DFT results

1. scandium vanadium chromium oxide (ScVCr₂O₆) in R3, neutral Sc on the Cr site (site 2 of 2), 40-atom simulation cell: DFT (r2SCAN) net spin magnetic moment per cell 13 Bohr magnetons, largest on-site spin moment 2.523 Bohr magnetons
2. Pt₂PdIn₄ intermetallic in R-3m: hybrid DFT (HSE06) (remark: doubtful: it includes the strain energy of another functional's geometry) formation enthalpy -0.57 eV atom⁻¹
3. Zr₆Zn₅In intermetallic in Immm: HSEsol D(E) averaged from about 0.4 eV below to about 0.4 eV above E_F 0.486 states/eV per atom
4. Zr₃S₅Te, P on the S site (site 1 of 2) in a sheet, 1 out of 20: r2SCAN+D3(BJ) (remark: doubtful) E_vac − E_F 6.33 eV
5. ZrRu2Si2 in I4/mmm, (100) surface, 6.1 Å film: DFT (r2SCAN) D(E) averaged from about 0.2 eV below to about 0.2 eV above E_F 0.609 states/eV per atom
6. cobalt magnesium aluminum silicide (Co₆Mg₃AlSi₂) in Immm: hybrid DFT (HSE06) formation enthalpy -0.11 eV atom⁻¹
7. ScSCl in Pmmn, two-dimensional structure, 3-layer slab: HSE06+D3 calculated direct gap E_g,dir 3.200 eV, directionally averaged hole effective mass (harmonic mean) 0.449 m_0
8. SrPdAg₄ intermetallic in F-43m, Y on the Sr site, 1 out of 4: optB88-vdW substitution energy -0.32 eV
9. Ta4MoW3N4 in I4mm: DFT-PBEsol cell volume per atom 12.3 Å3/atom
10. AgIn₅S₄Se₄ in P-42m, N on the Se site, 1 out of 8: SevenNet-l3i5 (machine-learned potential) substitution energy 2.90 eV
11. titanium vanadium carbide (TiVC₂) in P6₃/mmc: DFT-PBEsol D(E) averaged from about 0.2 eV below to about 0.2 eV above E_F 0.670 states/eV per atom, Voigt–Reuss–Hill shear modulus 141.5 GPa, E_VRH 366.0 GPa, elastic tensor component C11 528.0 GPa, elastic tensor component C12 148.3 GPa, elastic tensor component C13 210.2 GPa
12. Cu₂Cr₃SbS₈ in R-3m, Zn on the Cu site, 1 out of 4: SevenNet-l3i5 (machine-learned potential) substitution energy -0.72 eV
13. Y₆RhZn intermetallic in C2/m, neutral vacancy on the Rh sublattice, 32-atom simulation cell: hybrid DFT (HSE06) D(E) averaged from about 0.4 eV below to about 0.4 eV above E_F 0.989 states/eV per atom
14. Na2AgTlF6 in R3, In substituting for Tl, 1 in 4: DFT-PBEsol substitution energy -2.79 eV
15. hafnium zirconium oxide (Hf₃ZrO₈) in C2/m, neutral vacancy on the O sublattice (site 3 of 3), 36-atom simulation cell: DD-RSH-CAM calculated widest DOS gap near the Fermi level E_F 3.622 eV, calculated energy gap between occupied and unoccupied states 2.834 eV
16. La₃GeN in P4/mbm: r2SCAN+rVV10+SOC formation enthalpy -1.08 eV atom⁻¹
17. Au₂Al intermetallic in I4₁/amd, (001) surface plane, slab thickness = 17.1 Å: DFT (r2SCAN) E_vac − E_F 4.62 eV
18. BaRh2F12 in P-1: r2SCAN+D3(BJ) largest on-site spin moment 1.056 Bohr magnetons
19. C15 LaIr₂: WC D(E) averaged from about 0.4 eV below to about 0.4 eV above E_F 0.738 states/eV per atom
20. Rb₃Na₆SbAs₂O₁₂ in I222: DFT-PBEsol formation enthalpy -1.71 eV atom⁻¹
21. Co₆PtNi₂Al₃ intermetallic in C2/m, neutral vacancy on the Ni sublattice, 24-site supercell, all Δμ = 0 relative to the elemental phases: hybrid DFT (HSE06) (remark: doubtful: it includes the strain energy of another functional's geometry) formation energy -0.04 eV
22. TiMn2Al in Fm-3m: DFT-PBEsol calculated band gap 0.00 eV
23. NbRh₂Cu intermetallic in P4/mmm, Pd on the Cu site, 1 out of 8: DFT (r2SCAN) lattice parameter along the a axis 3.970 Å, c lattice constant 3.585 Å, ⟨d⟩ from the doped site to its 12 NNs 2.742 Å, relative change in mean atomic volume 0.639 %
24. perovskite NaFeF₃, (001) surface plane, slab thickness = 8.1 Å: hybrid DFT (HSE06) largest on-site spin moment 3.607 Bohr magnetons
25. HfCrAl6 in P4/mmm: DFT (r2SCAN) D(E) averaged from about 0.4 eV below to about 0.4 eV above E_F 0.315 states/eV per atom, spin polarisation in the vicinity of the Fermi level -23.05 %, largest on-site spin moment 2.907 Bohr magnetons
26. Mn in Cmcm, neutral Mn vacancy (11-fold site), 24-site supercell, all Δμ = 0 relative to the elemental phases: DFT-PBEsol formation energy 2.39 eV
27. SeO₂ in P4₁2₁2: HSEsol calculated band gap 3.60 eV
28. vanadium molybdenum antimonide (V₃Mo₃Sb₂) in R32: DFT-PBEsol D(E) averaged from about 0.4 eV below to about 0.4 eV above E_F 0.622 states/eV per atom
29. barium magnesium yttrium oxide (BaMgY₂O₅) in Immm: vdW-DF-cx electron effective mass m* 0.70 m_0
30. magnesium lanthanum nickel silicide (MgLaNi₂Si₂) in P-3m1: DFT (r2SCAN) cell volume per atom 17.0 Å3/atom
31. Sc3Ni2Ga in P4/mmm, Co substituting for Ni, 1 in 8: hybrid DFT (HSE06) substitution energy 0.81 eV
32. La₄PtNiPd₂ intermetallic in Pmm2: DFT (r2SCAN) D(E) averaged from about 0.4 eV below to about 0.4 eV above E_F 0.741 states/eV per atom, Voigt–Reuss–Hill shear modulus 18.39 GPa, E_VRH 50.84 GPa, energy relative to the composition-weighted average of La₄PtPd₃ and La₄PtNi₃ in their Pmm2 forms 6.900 meV/atom, Poisson's ratio (Hill) 0.382, polycrystalline longitudinal sound velocity 3.360 km/s